Formula  Symmetry  Case  Theory  Remark  Result  measured
ordered Cd$_{1.5}$Zn$_{3.5}$Cl$_8$  #2  -  r2SCAN+rVV10  -  E$_f$ -1.3 eV atom⁻¹  -
B12 O25 Zn8  #215  -  r2SCAN+rVV10  -  ρ$_{calc}$ 4.32 g/cc; energy relative to competing phases 17 meV atom⁻¹; E$_{coh}$ 5.86 eV atom⁻¹  -
Ni1 Si2 U1  #63  -  r²SCAN  -  largest atomic magnetic moment 2.25 μB; magnetisation μ$_{0M}$ 0.00 T; magnitude of the spin polarization at the Fermi level 0.00 %; energy advantage of parallel spin alignment over the best alternative arrangement -49 meV per magnetic atom  saturation moment per atom = 0.28 μB (CeNiSi2 type)
Al1 Be1 N4 P1 Zn1  #7  -  DD-r2SCANH with spin-orbit coupling  -  energy by which the lowest direct gap exceeds the band gap with the DD-r2SCANH functional 0.31 eV  -
(20$\bar{1}$)-oriented Mg10 Ni3 O16 surface  #12  nonmagnetic calculation  r²SCAN  may be polar  surface formation energy 1.6 J/m2  -
Ca2MnVO6  P21/c  -  HSE  -  calculated minimum direct energy gap 2.02 eV  -
Cr5 Mo1 O24 Sc4  #35  -  r2SCAN+rVV10  -  shear modulus 25 GPa; elastic modulus (E) 60 GPa  -
Ba25 O32 Ra7  #187  -  r²SCAN  -  V/N 21 Å3/atom  -
(001)-oriented Ba2 Ga3 Se6 Te2 Tl1 surface  #10  -  r²SCAN  -  surface formation energy 0.3 J/m2  -
Li6Rh4Pt8Ge3Si3  P4/mmm  -  r2SCAN+rVV10  -  E$_f$ -0.7 eV atom⁻¹  -
MgO  P63/mmc  -  the study of doping limits (r2SCAN, against HSE06's band edges)  -  p-type Fermi-level pinning energy above the valence-band maximum 0.59 eV; E$_{CBM}$ − E$_{pin}$ for n-type doping 0.29 eV  -
Bi10 Ge4 O23  #1  -  r²SCAN  -  bulk modulus B$_0$ 59 GPa  -
Mn3 N1  #63  -  r²SCAN  -  bulk modulus B$_0$ 99 GPa  -
NiO2  Fd-3m  (100) surface, slab: large  learned potential, on a structure that it relaxed and DFT didn't  -  E$_{ads}$ of OH (MLIP energy and geometry, no DFT relaxation) 0.78 eV  -
Al1 Ge1 P1  #156  -  r²SCAN  -  V/N 21 Å3/atom  -
TaIrGe  Pnma  interstitial H  r²SCAN  -  change in total magnetic moment of the cell on adding one H atom 0.00 μB  -
Ba3La5Ga12  R-3m  -  r2SCAN+rVV10  -  net magnetic moment μ 0.0 μB/atom  -
Fe1 N4 V3  #8  neutral nitrogen monovacancy  r²SCAN  -  vacancy-induced Δμ$_{tot}$ 0.77 μB  -
Ca1 O5 Pt1 Si1  #2  -  r²SCAN  -  V/N 12 Å3/atom  -
Ag1 Ca1 Hg1 O4 Y1  #10  -  r²SCAN  -  ρ$_{calc}$ 6.23 g/cc; E$_{coh}$ 4.81 eV atom⁻¹  -
KTh2O2  I4/mmm  (001) surface  r2SCAN+rVV10  -  vacuum work function 2.3 eV  -
Ba5 H30 K6 Li4 Mg5  #1  -  r²SCAN  -  shear modulus 20 GPa; elastic modulus (E) 48 GPa  -
Cr1 Gd1 Sc22 Se24 Te12  #25  -  r2SCAN+rVV10  the magnetic order is undecided  largest atomic magnetic moment 6.99 μB; magnetisation μ$_{0M}$ 0.03 T; energy advantage of parallel spin alignment over the best alternative arrangement -6 meV per magnetic atom  -
Sb4 Te3  #166  -  r2SCAN+rVV10  -  bulk modulus B$_0$ 34 GPa  -